DFT results

formula & space group & case & theory & remark & result \\
\hline
(100)-oriented epsilon-FeSi surface & - & treated as non-magnetic & PBEsol & - & surface energy σ 2.73 J/m² \\
(01-12)-oriented Bi2 Hg1 surface & P-3m1 & - & r²SCAN & perhaps lowered by a distortion & surface energy σ 0.28 J/m² \\
Ga3 Ni1 Y4 & Pmm2 & - & r²SCAN & - & density 5.63 g/cc; signed distance to the hull of all other phases (positive above) 47 meV per atom; E$_{coh}$ 4.33 eV/atom; D(E$_{F}$) 0.68 per eV per atom \\
SrFeSbO6 & P312 & - & r²SCAN & - & modulus of rigidity 49 GPa; Young's modulus 128 GPa \\
Li1 Na1 Te1 & Pnma & - & HSE06, with r²SCAN's spin-orbit correction & - & calculated photodiode band gap 3.24 eV \\
In2Si2O7 & C2/m & - & HSE06 & - & BTE-calculated a-axis lattice thermal conductivity κ$_{L}$ at room temperature at the HSE06 level 8.53 W/m-K; lattice contribution to the thermal conductivity along b at room temperature (Boltzmann transport, HSE06 hybrid functional) 7.97 W/m-K; lattice thermal conductivity along the c axis at room temperature (BTE, HSE06) 10.43 W/m-K; mean free path above which phonons carry half of the heat at room temperature (Boltzmann transport, HSE06) 50.3 nm; average isotopically pure lattice thermal conductivity at room temperature (BTE, HSE06) 9.07 W/m-K; relative weight of the four-phonon channel in the scattering of phonons that carry heat, from HSE06-based Boltzmann transport at room temperature 10.6 % \\
Mg4 Mn1 Te5 & I-4 & - & HSE06, on the structure from r²SCAN+rVV10, of the electrons alone, at long wavelengths & - & double refraction 0.000; refractive index (RI) 2.270 \\
Mn2 O6 Sc1 & P-31m & temperature: 300 & Boltzmann equation in PET-OMat, on a structure that the potential relaxed and DFT didn't & without scattering by electrons or spins; metallic, and in good metals electrons carry most of the heat; the lattice part leaves out scattering by electrons, so may be too high & κ$_{lat}$ along the b axis at room temperature from the phonon Boltzmann equation with a machine-learned potential 10.65 W/m-K; κ$_{ph}$ ∥ c (300 K, BTE, ML potential) 6.64 W/m-K \\
rock salt YN & - & - & r²SCAN & - & ε$_{∞}$ (r2SCAN) 9.58 \\
Cl5 La1 Rb2 & Pnma & - & r²SCAN & - & magnetic moment 0.00 μ_B/atom \\
Y5SbTe4 & I4/mmm & - & r²SCAN+rVV10 & - & charge-current spin polarization P$_{j}$ (majority spin positive) 0.00 %; square root of the Fermi-surface average of v_F² 5.84 10⁵ m/s; minimum plasma energy ħω_p over all directions 1.92 eV; resistivity–MFP product 21.9 10⁻¹⁶ Ω m²; resistivity–mean free path product along the most favorable axis 16.4 10⁻¹⁶ Ω m²; resistivity × electron MFP, worst axis 68.0 10⁻¹⁶ Ω m² \\
Mn2Sn3O8 & C2/m & - & Boltzmann equation in r²SCAN+U & - & relative contribution of phonon coherences to the lattice thermal conductivity at room temperature (BTE, r2SCAN+U) 3.05 %; average frequency-normalised phonon broadening at room temperature from r2SCAN+U Boltzmann transport calculations 1.71 % \\
Al6 Ca2 Zn3 & P-62m & - & r²SCAN & - & density 3.38 g/cc; signed distance to the hull of all other phases (positive above) 25 meV per atom; E$_{coh}$ 3.02 eV/atom; D(E$_{F}$) 0.31 per eV per atom \\
Bi2 Ca1 O4 & C2/m & - & Boltzmann equation in r²SCAN+rVV10 & - & ratio of coherence conductivity κ$_{c}$ to total lattice thermal conductivity κ$_{L}$ at room temperature (BTE with the r2SCAN functional) 6.92 %; ratio of maximum to minimum directional lattice thermal conductivity at room temperature from the Boltzmann transport equation with the r2SCAN functional 2.33; lattice thermal conductivity along the least conductive direction at room temperature (dispersion-corrected r2SCAN) 2.72 W/m-K; average phonon linewidth-to-frequency ratio at room temperature from the Boltzmann transport equation with r2SCAN 3.27 %; average κ$_{L}$ at room temperature (BTE, r2SCAN) 4.10 W/m-K \\
As4 Sr3 & Fdd2 & - & HSE06 & - & formation enthalpy -1.06 eV/atom \\
Ba5 O6 Y1 & C2/m & - & r²SCAN+rVV10 & - & density 6.25 g/cc; signed distance to the hull of all other phases (positive above) 20 meV per atom; E$_{coh}$ 5.65 eV/atom; D(E$_{F}$) 0.16 per eV per atom \\